DFT results

Crystal, Case, Theory, Remark, Result
Si in place of one Ru atom 0.8 Å below the stepped Ru(10-15) surface, -, r2SCAN+rVV10 on rescaled rev-vdW-DF2 geometries, the same calculation in rev-vdW-DF2 missed its lab check on pure metals, "substitution energy E_sub (Si on the Ru site, elemental solid reference states) -1.67 eV; ΔE_seg (this site minus the equivalent site at 3.9 Å depth) -1.19 eV"
I in place of one Ti atom 4.2 Å below the Si-terminated C49-TiSi2(021) surface, axes a < c < b, BEEF-vdW on rescaled rev-vdW-DF2 geometries, the same calculation in rev-vdW-DF2 missed its lab check on pure metals; the real surface would probably be partly covered by its own adatoms, ΔE for host + HI(g) → host with I replacing one Ti + ½ H2(g) + Ti(s) 7.66 eV
Si in place of one Ir atom 4.4 Å below the Al/Ir-terminated IrAl(110) surface, -, BEEF-vdW on rescaled rev-vdW-DF2 geometries, the same calculation in rev-vdW-DF2 missed its lab check on pure metals, "substitution energy E_sub (Si on the Ir site, elemental solid reference states) 3.04 eV"
Cu_Ru defect 4.2 Å beneath the CsCl-type RuSi(110) surface with mixed Ru/Si termination, -, BEEF-vdW on rescaled rev-vdW-DF2 geometries, the same calculation in rev-vdW-DF2 missed its lab check on pure metals, "substitution energy E_sub (Cu on the Ru site, elemental solid reference states) 2.27 eV"